rhombohedral SrAg₉Sn₂ (R3̄m) by DFT-r2SCAN -> absorptive part of the interband relative permittivity at 3 eV 8.1, absorptive part of the interband relative permittivity at 5 eV 3.6